Simulation summary

1. hexagonal CrMnP (chromium manganese phosphide) (P-62m): r2SCAN + spin-orbit coupling Cr orbital magnetic moment (spin quantization axis along c) -0.013 μ_B, Mn orbital magnetic moment (spin quantization axis along c) 0.014 μ_B, m<sub>orb</sub>(Cr) for M ∥ a -0.014 μ_B, m<sub>orb</sub>(Mn) for M ∥ a 0.012 μ_B
2. ScMnCuSi2 (I-4m2): r2SCAN + spin-orbit coupling Mn orbital magnetic moment (spin quantization axis along c) 0.010 μ_B, m<sub>orb</sub>(Mn) for M ∥ a 0.016 μ_B
3. orthorhombic YCo<sub>2</sub>Zn<sub>10</sub> intermetallic (Fmmm): r2SCAN + spin-orbit coupling m<sub>orb</sub>(Y) for M ∥ a 0.007 μ_B
4. trigonal CaPtIrO<sub>6</sub> (calcium platinum iridium oxide) (P-31c): r2SCAN + spin-orbit coupling Pt orbital magnetic moment (spin quantization axis along c) 0.031 μ_B, Ir orbital magnetic moment (spin quantization axis along c) 0.026 μ_B, O orbital magnetic moment (spin quantization axis along c) 0.020 μ_B, O orbital magnetic moment (spin quantization axis along [1 −1 0]) 0.020 μ_B
5. cubic TaFeCoAl intermetallic (F-43m): r2SCAN + spin-orbit coupling Fe orbital magnetic moment (spin quantization axis along c) 0.037 μ_B, m<sub>orb</sub>(Fe) for M ∥ a 0.029 μ_B
6. tetragonal Ta<sub>4</sub>FeSi (tantalum iron silicide) (P4/mcc): r2SCAN + spin-orbit coupling m<sub>orb</sub>(Ta) for M ∥ a 0.011 μ_B
7. tetragonal Ni<sub>4</sub>PdPt<sub>4</sub> intermetallic (I4/mmm): r2SCAN + spin-orbit coupling Ni orbital magnetic moment (spin quantization axis along c) 0.031 μ_B, Pd orbital magnetic moment (spin quantization axis along c) 0.000 μ_B, Pt orbital magnetic moment (spin quantization axis along c) 0.118 μ_B, m<sub>orb</sub>(Ni) for M ∥ a 0.024 μ_B, m<sub>orb</sub>(Pd) for M ∥ a 0.026 μ_B, m<sub>orb</sub>(Pt) for M ∥ a 0.110 μ_B
8. tetragonal BaMnAgAs<sub>2</sub> (barium manganese silver arsenide) (I-4m2): r2SCAN + spin-orbit coupling Mn orbital magnetic moment (spin quantization axis along c) 0.012 μ_B, As orbital magnetic moment (spin quantization axis along c) 0.006 μ_B, m<sub>orb</sub>(Mn) for M ∥ a 0.015 μ_B, m<sub>orb</sub>(As) for M ∥ a 0.008 μ_B
9. tetragonal FeRuO<sub>4</sub> (iron ruthenium oxide) (I4<sub>1</sub>md): r2SCAN + spin-orbit coupling Fe orbital magnetic moment (spin quantization axis along c) 0.018 μ_B, Ru orbital magnetic moment (spin quantization axis along c) -0.015 μ_B, m<sub>orb</sub>(Fe) for M ∥ a 0.017 μ_B, m<sub>orb</sub>(Ru) for M ∥ a -0.010 μ_B
10. monoclinic V<sub>8</sub>Mn<sub>2</sub>Fe intermetallic (C2/m): r2SCAN + spin-orbit coupling Mn orbital moment for magnetization along [1 0 −0.16] 0.009 μ_B, Fe orbital moment for magnetization along [1 0 −0.16] 0.031 μ_B, Mn orbital moment for magnetization along [0.30 0 1] 0.010 μ_B, Fe orbital moment for magnetization along [0.30 0 1] 0.030 μ_B
11. CoRuS4 (P21/c): r2SCAN + spin-orbit coupling Co orbital magnetic moment (spin quantization axis along [2 0 −3]) 0.051 μ_B, Ru orbital magnetic moment (spin quantization axis along [2 0 −3]) 0.001 μ_B, m<sub>orb</sub>(Co) for M ∥ b 0.027 μ_B, m<sub>orb</sub>(Ru) for M ∥ b 0.006 μ_B
12. tetragonal CoPt<sub>6</sub>Ga intermetallic (P4/mmm): r2SCAN + spin-orbit coupling Co orbital magnetic moment (spin quantization axis along c) 0.051 μ_B, m<sub>orb</sub>(Co) for M ∥ a 0.047 μ_B
13. rhombohedral VSeS (R-3m): r2SCAN + spin-orbit coupling Se orbital magnetic moment (spin quantization axis along c) 0.004 μ_B, Se orbital magnetic moment (spin quantization axis along [1 −1 0]) 0.010 μ_B
14. Fe3Cu (Cmmm): r2SCAN + spin-orbit coupling m<sub>orb</sub>(Cu) for M ∥ a 0.011 μ_B
15. hexagonal CoIr intermetallic (P-6m2): r2SCAN + spin-orbit coupling Ir orbital magnetic moment (spin quantization axis along c) 0.011 μ_B, m<sub>orb</sub>(Co) for M ∥ a 0.104 μ_B, m<sub>orb</sub>(Ir) for M ∥ a 0.080 μ_B
16. orthorhombic Fe<sub>14</sub>IrZn intermetallic (Cmmm): r2SCAN + spin-orbit coupling m<sub>orb</sub>(Ir) for M ∥ b 0.063 μ_B, Ir orbital magnetic moment (spin quantization axis along c) 0.067 μ_B